the reaction cyclo[CH2CHCHCHCHCHCHCH]* + O* → cyclo[CCHCH2CHCHCHCHCH]* + OH* on Rh(100) was studied in optB88-vdW//rev-vdW-DF2 (remark: the same calculation in rev-vdW-DF2 missed its lab check), where its activation barrier from the separately adsorbed reactants equals 1.09 eV. the reaction Ru(dmbd)(CO)3* + O* → Ru(dmbd)(CO)2* + CO2* on Ru(10-15) precovered with 5.9 O per nm² (1.69 nm² cell, dmbd: 2,3-dimethylbutadiene) was studied in optB88-vdW//rev-vdW-DF2 (remark: the same calculation in rev-vdW-DF2 missed its lab check on clean surfaces' barriers; the layer rearranges into a higher form than its reference, and a lower one may exist; the search may have missed a lower arrangement of the layer), where its activation barrier from the separately adsorbed reactants equals 1.13 eV.